DFT-r2SCAN gives Sn-doped InAlP2 (P-4m2, 3.12% of Al sites substituted, 3.4×10²⁰ cm⁻³) (chemically ordered alloy, periodic neutral impurities, r2SCAN lattice of the undoped host, spin-orbit coupling neglected) (remark: not checked against measurements; its carriers are neither clearly free nor bound) a computed average energy of the spin-majority Sn s gap state, referenced to the valence-band maximum of 1.83 eV, a computed bottom of the Sn s in-gap level in the majority-spin channel, referenced to the valence band maximum of 1.60 eV, a computed upper edge of the majority-spin tin s level in the band gap above the valence-band maximum of 1.90 eV, an electron filling of the spin-majority Sn s-derived gap level of 86 % and a fraction of the majority-spin Sn s in-gap state localized on Sn of 29 %.
DFT-r2SCAN predicts that AlN (space group P63mc) with 1.39% Sn occupancy of the Al sites (6.7×10²⁰ Sn atoms per cm³) (periodic dopants in the neutral charge state, lattice vectors of the r2SCAN-relaxed undoped host, spin-orbit effects omitted) (remark: not checked against measurements) has a computed average energy of the spin-majority Sn s gap state, referenced to the valence-band maximum of 3.69 eV, a computed bottom of the Sn s in-gap level in the majority-spin channel, referenced to the valence band maximum of 3.59 eV, a computed upper edge of the majority-spin tin s level in the band gap above the valence-band maximum of 3.72 eV, an electron filling of the spin-majority Sn s-derived gap level of 100 % and a fraction of the majority-spin Sn s in-gap state localized on Sn of 31 %.